{"compound": "AlInPAs", "space_group": "I212121", "method": "PET-OMAD-S+D3(BJ) (machine-learned potential)", "mixing energy relative to In2PAs and Al2PAs in the P-4m2 structure [meV/atom]": -1.831}